First-principles data

Q: What does SevenNet-0+D3(BJ) (machine-learned potential) give for MoSSe [P-6m2] (+1.8% shear strain between [1-100] and [11-20])?
A: The strain energy E_s is 0.731 meV/atom and the stress in shear is 0.699 GPa.

Task: estimate the PET-OMat-S (machine-learned potential) result for AgCuS [#63] (ε_biax = +1.5% in the (001) plane).
Answer: strain energy E_s 3.495 meV/atom and mean in-plane stress σ_∥ (positive = tensile) 1.897 GPa

Task: estimate the Stillinger-Weber (force field) result for zinc-blende CdTe (-3% biaxial strain parallel to (001), zero out-of-plane strain).
Answer: strain energy E_s 19.18 meV/atom and mean in-plane stress σ_∥ (positive = tensile) -3.185 GPa

Q: What does r2SCAN give for Ag2AuCuIn12 [#25] (ε_biax = -1.6% in the (100) plane) (remark: doubtful)?
A: The strain energy E_s is 2.895 meV/atom.